First-principles data

According to r²SCAN, zirconium silicon sulfide [P4/nmm, tetragonal] has a longitudinal sound speed cl of 7.28 km/s, a transverse sound speed cT of 4.39 km/s and a θD of 559 K. At the r2SCAN with independent particles and r2SCAN's gap, at 589 nm level, YAG (yttrium aluminium garnet) [Ia3̄d, cubic] (geometry optimized with r2SCAN) shows a RI of 1.87 and an optical anisotropy Δn of 0.000. In experiments on Y3Al5O12 (Ia-3d), the refractive index is 1.83 (cubic, single crystal, at 589 nm, synthetic). According to PBE0, scheelite-type SrMoO4 [I41/a] has a θD of 367 K. Experiment gives SrMoO4 (I41/a) a Debye temperature of 252 K (scheelite, from elastic constants). According to revPBE+D3, MnIrSn [F-43m] (remark: in its own antiferromagnetic order) has a net magnetization of 0.00 μB per atom.